First-principles data

Task: estimate the r²SCAN+rVV10 result for MgCu2SnSe4 (Pmn2_1).
Answer: hole mass (harmonic mean over directions) 0.233 m_e

Task: estimate the vdW-DF-cx result for a substitutional bismuth impurity at the tin site in TiCoCuSn (F-43m) (sublattice concentration 1/8) (remark: doubtful: the moment doesn't fit the electron count, so bands are partly filled on this k-mesh).
Answer: calculated gap between filled and empty levels 0.000 eV

Q: What does DFT-LDA give for the (0 1 0) surface of Cs2TiF4Cl2 (C2/m) (10.3 Å thick layer)?
A: The ionization potential is 7.25 eV.

Task: estimate the SevenNet-0 (machine-learned potential) result for Y6LaSbO12 (R-3).
Answer: shear modulus (Hill average) 45.56 GPa, Young's modulus (Hill average) 121.8 GPa, elastic constant C11 184.2 GPa, elastic constant C12 86.79 GPa, elastic constant C13 100.3 GPa and elastic constant C33 176.5 GPa

Q: What does r2SCAN meta-GGA give for a (111)-oriented film of La6In2N (roughly 12 angstroms thick, using the ordered phase's crystallographic axes)?
A: The work function is 2.96 eV.

Q: What does DFT (PBEsol) give for a substitutional zinc impurity at the vanadium site in B2 VRu (sublattice concentration 1/16)?
A: The density of states within about 0.4 eV of the Fermi level is 1.342 states/eV per atom.

Task: estimate the HSEsol+SOC result for Zr2NiCu (P2_1/m).
Answer: density of states within about 0.2 eV of the Fermi level 0.479 states/eV per atom

Task: estimate the DFT (PBEsol) result for ordered Ba0.5Sr0.5WO4 (I-4).
Answer: energy of formation -2.70 eV per atom

Task: estimate the HSE06 hybrid DFT result for a substitutional tin impurity at the thallium site in PdTl2F6 (Fm-3m) (sublattice concentration 1/8).
Answer: calculated gap between filled and empty levels 2.557 eV, net spin moment of the cell 1 μB and largest spin moment on one atom 0.644 μB

Task: estimate the DFT (PBEsol) result for a neutral tin vacancy defect (next to 3 Ge and 1 Sn) in ordered Sn0.5Ge0.5 (Cm) (supercell size: 36 atoms) (remark: doubtful: a label or description may not fit the structure that was computed).
Answer: density of states within about 0.4 eV of the Fermi level 0.243 states/eV per atom

Task: estimate the DFT (PBEsol) result for IrSbTe (P213).
Answer: mean electron mass 0.58 electron masses

Experimentally, Si0.5Ge0.5 (alloy, amorphous) has an optical gap of 1.45 eV (film, hydrogenated a-Si,Ge:H, about 50 at.% Ge, glow discharge, Tauc plot).
Task: estimate the mBEEF result for Ga substituting for Si (site 6 of 7) in SiGe (P1) (1 in 14).
Answer: calculated widest gap near the Fermi level 0.785 eV and calculated gap between filled and empty levels 0.000 eV

Q: What does PET-OMat-S (machine-learned potential) give for Hf2TiWNi2Si6 (Cm)?
A: The transverse speed of sound in a polycrystal is 2.912 km/s and the elastic Debye temperature is 392.2 K.

Q: What does HSE06 hybrid DFT give for a neutral Cu vacancy in YCu2Ga2 (I4/mmm) (25-atom cell, from the pure elements) (remark: doubtful: it includes the strain energy of another functional's geometry)?
A: The defect formation energy is 0.64 eV.

Q: What does r2SCAN meta-GGA give for neutral antisite hafnium on the tellurium sublattice in Hf6PtTe2 (P31m) (supercell size: 27 atoms)?
A: The density of states within about 0.4 eV of the Fermi level is 0.626 states/eV per atom.

Task: estimate the DFT-LDA result for Y3IrNi2Al3 (P-62m).
Answer: density of states within about 0.2 eV of the Fermi level 0.793 states/eV per atom

Task: estimate the r2SCAN meta-GGA result for Fe4Co3Ni9 (P-4m2).
Answer: lattice constant a 3.534 Å and lattice constant c 13.93 Å

Q: What does SevenNet-l3i5 (machine-learned potential) give for La2PdAgGe2 (P-6m2) (remark: without LO-TO splitting)?
A: The top optical phonon is 173 cm⁻¹.

Q: What does DFT (PBEsol) give for a substitutional sulfur impurity at the phosphorus site (site 3 of 3) in In7P6As (Imm2) (sublattice concentration 1/12) (remark: doubtful)?
A: The substitution energy is -0.01 eV.

Q: What does r2SCAN meta-GGA give for W2VReS8 (Imm2)?
A: The calculated widest gap near the Fermi level is 0.584 eV and the calculated gap between filled and empty levels is 0.584 eV.

Task: estimate the DFT-LDA result for neutral antisite zinc on the cadmium sublattice in ordered Mg0.25Cd0.25Zn0.5Te (Pm) (relative to the pure elements, supercell of 32 atoms) (remark: doubtful: it includes the strain energy of another functional's geometry).
Answer: defect formation energy 0.01 eV

Task: estimate the HSE06 hybrid DFT result for O substituting for P in BaPd2P4 (I4/mmm) (1 in 16).
Answer: density of states within about 0.4 eV of the Fermi level 0.171 states/eV per atom

Q: What does MACE-MPA-0 (machine-learned potential) give for a substitutional antimony impurity at the cadmium site (site 5 of 5) in ordered Cd0.5Zn0.5S0.8Te0.2 (P1) (sublattice concentration 1/10)?
A: The substitution energy is 2.05 eV.

Task: estimate the HLE17 result for Ru substituting for W in scheelite-type BaWO4 (I41/a) (1 in 8).
Answer: net spin moment of the cell 2 μB and largest spin moment on one atom 1.073 μB